Calculated properties

crystal & symmetry & system & functional & remark & result \\
\hline
β-copper(I) tetraiodomercurate(II) & - & -1.5% [001] uniaxial strain & LDA & - & strain energy 0.372 meV per atom; axial stress under uniaxial loading (tensile positive) -0.255 GPa \\
TiNH & F-43m & applied [001]–[110] shear of +4.5% & TPSS & - & strain energy 1.007 meV per atom; shear stress 1.422 GPa \\
Ag$_{4}$TeS$_{7}$ & P1 & +3.6% (001) biaxial strain, out-of-plane dimension fixed & PBEsol & - & strain energy 15.69 meV per atom; direction-averaged in-plane stress σ$_{ip}$ (positive for tension) 2.581 GPa \\
hexagonal gallium phosphide & - & under biaxial strain of -1.5% in the (10-10) plane & PBEsol & - & strain energy 5.379 meV per atom; direction-averaged in-plane stress σ$_{ip}$ (positive for tension) -2.911 GPa \\
β-strontium cyanamide & R-3m & applied [11-20]–[0001] shear of +3.6% & PET-MAD-S 1.6 (machine-learned potential) & - & strain energy 0.306 meV per atom; shear stress 0.145 GPa \\
zincblende magnesium selenide & - & under biaxial strain of -0.8% in the (001) plane & SOGGA11 & doubtful: the cells may be in different spin or electronic states, so their differences needn't come from the stated change & strain energy 0.543 meV per atom; direction-averaged in-plane stress σ$_{ip}$ (positive for tension) -0.342 GPa \\
Mo3WN2 & Pmm2 & +1% uniaxial strain along [001] & PET-OMat-S (machine-learned potential) & - & strain energy 1.253 meV per atom; axial stress under uniaxial loading (tensile positive) 3.317 GPa \\
Cs$_{2}$NaInI$_{4}$ & P2/m & under biaxial strain of +1% in the (001) plane & PBEsol & - & strain energy 0.369 meV per atom; direction-averaged in-plane stress σ$_{ip}$ (positive for tension) 0.130 GPa \\
Zn$_{6}$S$_{2}$TeSe$_{3}$ & P1 & +0.75% [001] uniaxial strain & PBEsol & - & strain energy 0.310 meV per atom; axial stress under uniaxial loading (tensile positive) 0.605 GPa \\
boron monoselenide (BSe) & R-3m & under biaxial strain of -2% in the (0001) plane & LDA & - & strain energy 12.38 meV per atom; direction-averaged in-plane stress σ$_{ip}$ (positive for tension) -6.405 GPa \\
In4Sb3P & Cm & +2% uniaxial strain along [001] & HSE06 & - & strain energy 2.610 meV per atom; axial stress under uniaxial loading (tensile positive) 1.267 GPa \\
Zn2SiO4-III & Pnma & -0.5% biaxial strain in the (010) plane & rigid-ion Morse (force field) & - & strain energy 0.216 meV per atom; direction-averaged in-plane stress σ$_{ip}$ (positive for tension) -0.551 GPa \\